First-principles data

r²SCAN run on Mg5ZnGa2 (I4/mcm) finished: width of the hyperbolic range of photon energy = 0.00 eV, chroma C* = 2, lightness L* = 94, redness a* = 1, yellowness b* = 2, least plasma energy over polarisations = 5.68 eV
r²SCAN run on W2CuO6 (R32) finished: width of the hyperbolic range of photon energy = 0.00 eV, chroma C* = 17, lightness L* = 56, redness a* = 0.00, yellowness b* = 17, least plasma energy over polarisations = 3.93 eV